DFT results

At the LAK on r2SCAN geometries level, an O atom (bonded to 3 In and 1 Zn; 3.05 Å from the defect) at an O vacancy holding one H (charge +1; as H on metal; the missing O was bonded to 2 In and 2 Zn; nearest metals Zn at 1.7 Å, Zn at 2.0 Å, In at 2.1 Å, In at 3.0 Å and In at 3.5 Å) in a-InGaZnO4 model prepared by cooling at 270 K/ps (remark: such values missed their lab check; a learned potential made the glass) shows a ¹⁷O quadrupole coupling C_Q (eQV_zz/h) of -2.56 MHz.